Computed values

AlInCu2Ni2Ti2 (P-4m2, tetragonal), tungsten dopant on a titanium site (14-fold site), 1-in-8 replacement by BEEF-vdW -> density of states N(E) averaged over approximately E_F ± 0.4 eV 0.448 states/eV per atom
Sn4PbSe5 (C2/m, monoclinic), (100) surface, slab thickness = 12.2 Å by LDA (remark: doubtful: the cells may differ in a second way, such as a distortion that only some of them made, so their differences needn't come from the stated change) -> conduction band minimum below the vacuum level 4.47 eV
Pt2Si3 (P6_3/mmc, hexagonal), rhodium dopant on a platinum site, 6.25% Rh-doped by HSE -> density of states N(E) averaged over approximately E_F ± 0.4 eV 0.231 states/eV per atom
BaSnZnSb2 (Cmc21) by HSE (remark: doubtful: it includes the strain energy of another functional's geometry) -> ΔE_f -0.52 eV atom⁻¹
Sn3Ge11 (R3m, rhombohedral) by GGA-PBEsol -> density of states N(E) averaged over approximately E_F ± 0.4 eV 0.075 states/eV per atom
La2Se3 (R-3c, rhombohedral) by HSE -> ΔE_f -2.24 eV atom⁻¹ [expt.: La2Se3 (cubic, I-43d): formation enthalpy = -933 kJ/mol (298 K)]
phenacite-type Zn2GeO4, bismuth dopant on a germanium site, 1-in-6 replacement by SevenNet-l3i5 (machine-learned potential) -> substitution energy E_sub 3.52 eV
Ni2Co3Rh (P3m1, trigonal), (11-20) surface, slab thickness = 5.1 Å by GGA-PBEsol -> work function φ 4.62 eV
ZnCsAs (P-6m2, hexagonal), (11-20) surface, slab thickness = 8.4 Å by HSE -> conduction band minimum below the vacuum level 1.81 eV
Zn2Ni3W (P4/mmm, tetragonal), (101) surface, slab thickness = 10.3 Å by MS0 -> density of states N(E) averaged over approximately E_F ± 0.2 eV 0.656 states/eV per atom
Ti5Nb3C4 (Cm), neutral Ti vacancy (site 1 of 4), 24-atom cell, from the pure elements by r²SCAN -> formation energy 4.52 eV
In8Te3Se4S (P3m1, trigonal), neutral indium vacancy (site 4 of 8), supercell size: 48 atoms by HSE06+D3(BJ) (remark: doubtful) -> total magnetization of the cell 1 μB